DFT results

vanadium cobalt antimonide V4Co5Sb5 (I-4), temperature: 300 K
functional: r2SCAN
grain-interior phonon thermal conductivity parallel to a at 100 nm grain size: 5.4 W/m-K
single-grain lattice thermal conductivity κl (b axis, 100 nm grain): 5.4 W/m-K
lattice contribution to the thermal conductivity along c within one grain of size 100 nm: 6.6 W/m-K

AgBi2RuO8 (Cmmm), at 600 K
functional: r2SCAN
remark: metallic, and in good metals electrons carry most of the heat; the lattice part leaves out scattering by electrons, so may be too high
grain-interior phonon thermal conductivity parallel to a at 100 nm grain size: 3.5 W/m-K
single-grain lattice thermal conductivity κl (b axis, 100 nm grain): 2.7 W/m-K
lattice contribution to the thermal conductivity along c within one grain of size 100 nm: 3.0 W/m-K

AgO6ScSi2 (C2/c), temperature: 300 K
functional: r2SCAN
grain-interior phonon thermal conductivity parallel to a at 100 nm grain size: 2.2 W/m-K
single-grain lattice thermal conductivity κl (b axis, 100 nm grain): 2.0 W/m-K
lattice contribution to the thermal conductivity along c within one grain of size 100 nm: 4.2 W/m-K

Sr2InRuO6 (P21/c), at 600 K
functional: r2SCAN
grain-interior phonon thermal conductivity parallel to a at 100 nm grain size: 1.8 W/m-K
single-grain lattice thermal conductivity κl (b axis, 100 nm grain): 1.8 W/m-K
lattice contribution to the thermal conductivity along c within one grain of size 100 nm: 1.8 W/m-K

magnesium manganese tin oxide MgMn2SnO6 (R3), temperature: 300 K
functional: r2SCAN+U
grain-interior phonon thermal conductivity parallel to a at 100 nm grain size: 5.1 W/m-K
single-grain lattice thermal conductivity κl (b axis, 100 nm grain): 5.1 W/m-K
lattice contribution to the thermal conductivity along c within one grain of size 100 nm: 3.7 W/m-K

YBO3 (P-1), at 600 K
functional: r2SCAN
grain-interior phonon thermal conductivity parallel to a at 100 nm grain size: 2.0 W/m-K
single-grain lattice thermal conductivity κl (b axis, 100 nm grain): 2.1 W/m-K
lattice contribution to the thermal conductivity along c within one grain of size 100 nm: 1.9 W/m-K

BeCN2 (I-4m2), temperature: 600 K
functional: r2SCAN
grain-interior phonon thermal conductivity parallel to a at 100 nm grain size: 19 W/m-K
single-grain lattice thermal conductivity κl (b axis, 100 nm grain): 19 W/m-K
lattice contribution to the thermal conductivity along c within one grain of size 100 nm: 16 W/m-K

terbium osmium iodide Tb6OsI10 (P-1), temperature: 600 K
functional: r2SCAN+rVV10
grain-interior phonon thermal conductivity parallel to a at 100 nm grain size: 0.40 W/m-K
single-grain lattice thermal conductivity κl (b axis, 100 nm grain): 0.33 W/m-K
lattice contribution to the thermal conductivity along c within one grain of size 100 nm: 0.32 W/m-K

AuPO4 (gold(III) phosphate) (C2/c), temperature: 300 K
functional: r2SCAN
grain-interior phonon thermal conductivity parallel to a at 100 nm grain size: 9.2 W/m-K
single-grain lattice thermal conductivity κl (b axis, 100 nm grain): 3.2 W/m-K
lattice contribution to the thermal conductivity along c within one grain of size 100 nm: 7.9 W/m-K

NiGeO3 (R-3), at 600 K
functional: r2SCAN+U
grain-interior phonon thermal conductivity parallel to a at 100 nm grain size: 6.0 W/m-K
single-grain lattice thermal conductivity κl (b axis, 100 nm grain): 6.0 W/m-K
lattice contribution to the thermal conductivity along c within one grain of size 100 nm: 5.1 W/m-K

CaMnSi2O6 (C2/c), at 300 K
functional: r2SCAN+U
grain-interior phonon thermal conductivity parallel to a at 100 nm grain size: 3.3 W/m-K
single-grain lattice thermal conductivity κl (b axis, 100 nm grain): 2.9 W/m-K
lattice contribution to the thermal conductivity along c within one grain of size 100 nm: 6.5 W/m-K

copper aluminum fluoride CuAlF6 (R-3), temperature: 600 K
functional: r2SCAN
grain-interior phonon thermal conductivity parallel to a at 100 nm grain size: 5.4 W/m-K
single-grain lattice thermal conductivity κl (b axis, 100 nm grain): 5.4 W/m-K
lattice contribution to the thermal conductivity along c within one grain of size 100 nm: 7.4 W/m-K

InPSe3S (P1), at 600 K
functional: r2SCAN+rVV10
grain-interior phonon thermal conductivity parallel to a at 100 nm grain size: 0.78 W/m-K
single-grain lattice thermal conductivity κl (b axis, 100 nm grain): 0.77 W/m-K
lattice contribution to the thermal conductivity along c within one grain of size 100 nm: 0.87 W/m-K

K2O11Sb4 (C2/m), temperature: 300 K
functional: r2SCAN
grain-interior phonon thermal conductivity parallel to a at 100 nm grain size: 0.75 W/m-K
single-grain lattice thermal conductivity κl (b axis, 100 nm grain): 1.1 W/m-K
lattice contribution to the thermal conductivity along c within one grain of size 100 nm: 1.0 W/m-K

copper manganese gallium selenide Cu2MnGaSe4 (I-4), temperature: 300 K
functional: r2SCAN
remark: metallic, and in good metals electrons carry most of the heat; the lattice part leaves out scattering by electrons, so may be too high
grain-interior phonon thermal conductivity parallel to a at 100 nm grain size: 3.6 W/m-K
single-grain lattice thermal conductivity κl (b axis, 100 nm grain): 3.6 W/m-K
lattice contribution to the thermal conductivity along c within one grain of size 100 nm: 3.5 W/m-K

Li2Ti3O7 (lithium trititanate) (P2_1/m), temperature: 300 K
functional: r2SCAN
grain-interior phonon thermal conductivity parallel to a at 100 nm grain size: 2.0 W/m-K
single-grain lattice thermal conductivity κl (b axis, 100 nm grain): 5.2 W/m-K
lattice contribution to the thermal conductivity along c within one grain of size 100 nm: 3.5 W/m-K